First-principles data

Compound & Space group & Theory & Remark & net magnetic moment μ [μB per atom] \\
\hline
platinum indium telluride PtIn2Te5 & C2/m & r²SCAN+rVV10 & - & 0.00 \\
Ni2FeF7 & P-1 & r²SCAN+U & - & 0.07 \\
indium molybdenum oxide In2MoO6 & C2/c & r²SCAN+rVV10 & - & 0.00 \\
nickel palladium telluride Ni3Pd13Te2 & C2/m & r²SCAN & the magnetic order is undecided & 0.25 \\
lanthanum magnesium gallium oxide LaMg2GaO5 & P-1 & r²SCAN+rVV10 & - & 0.00 \\
Hf2ON2 & P1 & HSE & - & 0.00 \\
SrNi(SeO4)2 & R-3 & r²SCAN+U & the magnetic order is undecided & 0.17 \\
lithium zinc fluoride Li2ZnF4 & Fd-3m & r²SCAN+U & - & 0.00 \\